Simulation summary

C2NiSc [Amm2]
functional: DFT (r2SCAN)
min. optical phonon freq. at Γ (imag. as negative): 217.6 cm⁻¹